Crystal, Space group, Case, Functional, Result
AlInPd₂Ba, Cmme, -, GGA-PBEsol, DOS within ~0.4 eV of E_F 0.530 states/eV per atom
InCu₁₀La, Pmmm, "neutral Cu vacancy (VCu) (site 2 of 5), 24-atom host supercell", SCAN+rVV10, DOS within ~0.4 eV of E_F 0.390 states/eV per atom
SnCuBa, P6̄m2, -, GGA-PBEsol, DOS within ~0.4 eV of E_F 0.731 states/eV per atom
PdTa₅, P1̄, -, GGA-PBEsol, DOS within ~0.4 eV of E_F 0.769 states/eV per atom
Pt2Cu5Ge, Pbam, "Pd substituting for Pt, 1 in 8", r2SCAN+SOC, DOS within ~0.4 eV of E_F 0.314 states/eV per atom
Ir₆HfSi₄, P6̄m2, "neutral Ir vacancy (VIr) (12-fold site), 33-atom host supercell", GGA-PBEsol, DOS within ~0.4 eV of E_F 0.377 states/eV per atom
Zn₇Ta, Fm3̄m, "Hg incorporated on the Zn sublattice (HgZn) (next to 12 Zn), 1 of 28 replaced", r2SCAN meta-GGA, DOS within ~0.4 eV of E_F 0.302 states/eV per atom
Ru2InSn, P4/mmm, "neutral Ru-on-In antisite, 32-atom cell", HSE06 hybrid DFT, DOS within ~0.4 eV of E_F 0.342 states/eV per atom
Sc10Sb3Te3, P-62m, "Cl substituting for Te, 1 in 6", AM05, DOS within ~0.4 eV of E_F 0.870 states/eV per atom
Ru4Al3B2, P4/mmm, "neutral Al-on-B antisite, 36-atom cell", r2SCAN meta-GGA, DOS within ~0.4 eV of E_F 0.267 states/eV per atom
Ta₂Hf₂CN₃, P3̄m1, "Nb incorporated on the Ta sublattice (NbTa), 1 of 8 replaced", r2SCAN meta-GGA, DOS within ~0.4 eV of E_F 0.298 states/eV per atom
PdIr₂Si₂, P4/mbm, "neutral Ir vacancy (VIr), 40-atom host supercell", rev-vdW-DF2, DOS within ~0.4 eV of E_F 0.355 states/eV per atom
AuTi₄C₂As, P6̄m2, "neutral C vacancy (VC), 32-atom host supercell", r2SCAN+SOC, DOS within ~0.4 eV of E_F 0.630 states/eV per atom
omega-phase Ti, -, "Co substitutional (CoTi) (11-fold site), 1 of 36 replaced", r2SCAN+rVV10, DOS within ~0.4 eV of E_F 1.055 states/eV per atom
Pd₃CoSi₄, Pm, "Ni incorporated on the Co sublattice (NiCo), 1 of 4 replaced", WC, DOS within ~0.4 eV of E_F 0.278 states/eV per atom
FeSi2, P4/mmm, "Be substituting for Fe, 1 in 8", r2SCAN+rVV10, DOS within ~0.4 eV of E_F 0.366 states/eV per atom
Bi₄Sc₃ZrCd₄, I4̄2m, -, r2SCAN meta-GGA, DOS within ~0.4 eV of E_F 0.512 states/eV per atom; mixing enthalpy with respect to P4/nmm CdScBi and P4/nmm CdZrBi 16.98 meV atom⁻¹
β-Ta₂N, -, "Co incorporated on the Ta sublattice (CoTa), 1 of 18 replaced", HSE06 hybrid DFT, DOS within ~0.4 eV of E_F 0.258 states/eV per atom; near-E_F spin polarization -2.94 %; net spin magnetization integrated over the cell 2.752 μB; largest local spin magnetic moment μ_spin 2.308 μB
GaCu₃CdMg, P6₃mc, -, mBEEF, DOS within ~0.4 eV of E_F 0.189 states/eV per atom
Au₄Ti, C2/m, "Cr incorporated on the Ti sublattice (CrTi), 1 of 6 replaced", HSE06 hybrid DFT, DOS within ~0.4 eV of E_F 0.282 states/eV per atom; near-E_F spin polarization 10.34 %; net spin magnetization integrated over the cell 3.97 μB; largest local spin magnetic moment μ_spin 4.134 μB
Y2CoNiSn, Pm, -, GGA-PBEsol, DOS within ~0.4 eV of E_F 0.848 states/eV per atom; mixing enthalpy with respect to Cmmm Y₂Ni₂Sn and Cmmm Y₂Co₂Sn 17.17 meV atom⁻¹
Sn₂Zn₂La₃, Immm, "neutral Sn vacancy (VSn), 35-atom host supercell", GGA-PBEsol, DOS within ~0.4 eV of E_F 0.957 states/eV per atom
WIrO₅, Amm2, "N incorporated on the O sublattice (NO) (next to 2 Ir and 1 W), 1 of 20 replaced", HSE06 hybrid DFT, DOS within ~0.4 eV of E_F 0.184 states/eV per atom
Pt₃Co, Pm3̄m, "Ti incorporated on the Co sublattice (TiCo), 25% Ti substitution", GGA-PBEsol, DOS within ~0.4 eV of E_F 1.258 states/eV per atom; near-E_F spin polarization -40.78 %; net spin magnetization integrated over the cell 8.932 μB; largest local spin magnetic moment μ_spin 2.041 μB